Formula; Space group; Theory; Result
Al4NPAs2; Pm; HSE06; "computed minimum direct band gap 0.415 eV; hole effective mass m_h* harmonically averaged over directions 0.394 mₑ"
MgS2; R-3m; HSE03; computed electronic band gap 1.94 eV
Al2NP; P-4m2; PET-OMAD-S (machine-learned potential); "VRH shear modulus G 65.60 GPa; isotropic Young's modulus in the Voigt–Reuss–Hill (VRH) scheme 167.1 GPa; stiffness matrix element C11 230.5 GPa; stiffness matrix element C12 44.23 GPa; stiffness matrix element C13 96.07 GPa; stiffness matrix element C33 175.9 GPa"
HfSiC2; Cm; PET-OMAD-S (machine-learned potential); softest optical mode frequency at q = 0 (negative if unstable) 73.52 cm^-1